At the DFT-PBE level, cubic TiSrO<sub>3</sub> (Pm-3m, cubic) shows an average high-frequency dielectric constant of 6.336. Measurements on it find an electronic permittivity of 6.2 (square of refractive index).
At the DFT-PBEsol level, monoclinic ordered Al<sub>0.75</sub>Ga<sub>0.25</sub>P<sub>0.5</sub>As<sub>0.5</sub> (Pm, monoclinic) shows an average high-frequency dielectric constant of 9.626 and an isotropically averaged refractive index n(λ → ∞) of 3.103.
At the DFT-PBE level, ZnCdSSe (Pm) (remark: doubtful) shows an average high-frequency dielectric constant of 7.027 and an isotropically averaged refractive index n(λ → ∞) of 2.651.
At the DFT-PBE level, monoclinic potassium silver gold antimonide (K<sub>4</sub>AgAuSb<sub>2</sub>) (C2/m, monoclinic) (remark: doubtful) shows an average high-frequency dielectric constant of 7.542 and an isotropically averaged refractive index n(λ → ∞) of 2.746.
According to DFT-PBEsol, YScAl2N4 (Pmmm) (remark: doubtful) has an average high-frequency dielectric constant of 10.27 and an isotropically averaged refractive index n(λ → ∞) of 3.204.
At the DFT-PBE level, cubic ordered Ba<sub>0.5</sub>Sr<sub>0.5</sub>TiO<sub>3</sub> (Fm-3m, cubic) shows an average high-frequency dielectric constant of 6.562, an isotropically averaged refractive index n(λ → ∞) of 2.562 and an optical birefringence (extraordinary minus ordinary) of 0.000. Experimentally, Ba0.5Sr0.5TiO3 (alloy, Pm-3m) has an electronic permittivity of 5.43 (298 K, square of refractive index, film deposited at 25% OMR, refractive index squared) and a refractive index of 2.37 (film, at 600 nm, 298 K).
At the DFT-r2SCAN level, Sc3Ga2N5 (C2/m) shows an average high-frequency dielectric constant of 8.620.
At the DFT-PBEsol level, Zn4Te3S (P-43m) (remark: doubtful) shows an average high-frequency dielectric constant of 8.609.
According to DFT-PBE, Li8S3O (Pm-3m) has an average high-frequency dielectric constant of 3.787, an isotropically averaged refractive index n(λ → ∞) of 1.946 and an optical birefringence (extraordinary minus ordinary) of 0.000.
At the DFT-PBE level, cubic ordered K<sub>2</sub>Se<sub>0.25</sub>S<sub>0.75</sub> (Pm-3m, cubic) shows an average high-frequency dielectric constant of 3.154, an isotropically averaged refractive index n(λ → ∞) of 1.776 and an optical birefringence (extraordinary minus ordinary) of 0.000.
According to DFT-PBEsol, orthorhombic ordered Al<sub>0.25</sub>Ga<sub>0.75</sub>N (Amm2, orthorhombic) has an average high-frequency dielectric constant of 5.518 and an isotropically averaged refractive index n(λ → ∞) of 2.349.
At the DFT-PBEsol level, rhombohedral Au<sub>3</sub>PS<sub>3</sub> (R3c, rhombohedral) shows an average high-frequency dielectric constant of 10.51 and an isotropically averaged refractive index n(λ → ∞) of 3.241.
According to DFT-PBE, tetragonal TiZrHfSiO<sub>8</sub> (I-4m2, tetragonal) has an average high-frequency dielectric constant of 4.566, an isotropically averaged refractive index n(λ → ∞) of 2.137 and an optical birefringence (extraordinary minus ordinary) of 0.149.
According to DFT-PBEsol, tetragonal hafnium zirconium tin oxide (Hf<sub>2</sub>ZrSnO<sub>8</sub>) (I-42m, tetragonal) has an average high-frequency dielectric constant of 5.218, an isotropically averaged refractive index n(λ → ∞) of 2.284 and an optical birefringence (extraordinary minus ordinary) of -0.095.
According to DFT-PBEsol, tetragonal SnHfSi<sub>2</sub>O<sub>8</sub> (I-4m2, tetragonal) has an average high-frequency dielectric constant of 3.975, an isotropically averaged refractive index n(λ → ∞) of 1.994 and an optical birefringence (extraordinary minus ordinary) of 0.036.